First-principles data

In3Ga4P6As (R3m, #160) by PET-OMat-S (machine-learned potential) -> elastic constant C44 32.94 GPa, Poisson's ratio (Hill average) 0.260, Vickers hardness (empirical estimate) 5.576 GPa, longitudinal speed of sound in a polycrystal 5.066 km/s, transverse speed of sound in a polycrystal 2.886 km/s, elastic Debye temperature 332.7 K
Ti2CN4 (P-3m1, #164) by PET-MAD-S 1.6 (machine-learned potential) -> bulk modulus 181 GPa
SnZrSSe3 (P3m1, #156) by r2SCAN+D3(BJ) (remark: without LO-TO splitting) -> highest zone-center phonon frequency 322 cm⁻¹
NaLiAgBi (F-43m, #216) by DFT (LDA) -> formation energy -0.33 eV per atom